First-principles data

At the r²SCAN level, RhAl6 intermetallic [Cmcm] shows an imaginary part of the interband dielectric function at 3 eV of 18 and an imaginary part of the interband dielectric function at 5 eV of 7.4.